Simulation summary

Ti$_{5}$Si$_{4}$ (space group P4$_{1}$2$_{1}$2), O$_{i}$ defect by r²SCAN → binding energy for single-O insertion 2.83 eV, volume change on inserting one O atom 6.2 Å³, difference in total cell magnetic moment (with minus without one interstitial O atom) 0.00 μ_B